With HSE06, we obtain for phosphorus-site bismuth in Cr₆AlP [No. 200] (1 in 4) an electronic density of states near the Fermi level (within about 0.4 eV) of 0.492 states/eV per atom.
With r2SCAN, we obtain for a neutral cobalt vacancy in NbRuCoNi [No. 47] (32-atom cell) an electronic density of states near the Fermi level (within about 0.4 eV) of 0.665 states/eV per atom, a spin polarization near EF of -26.67 %, a total spin moment per cell of 9.864 μB and a largest on-site spin moment of 1.446 μB.